r2SCAN+U run on triclinic Si3O5 in P1 finished: D_calc = 2.61 g/cm3